DFT results

Crystal	Space group	Case	Functional	Remark	Result
BaGa2H6	R3m	-	HSE06+D3(BJ)	-	calculated lowest direct band-gap energy E_dir 3.384 eV
GaAlInB2N5	Cm	-	r²SCAN	-	E_form -0.63 eV atom⁻¹
HfAuZn2	F-43m	-	r²SCAN	-	volume per atom 16.6 Å3/atom
CdI2-type hafnium diselenide	-	+1.6% uniaxial strain along [1-100]	rVV10	without LO-TO splitting	highest Γ-point phonon frequency 203 1/cm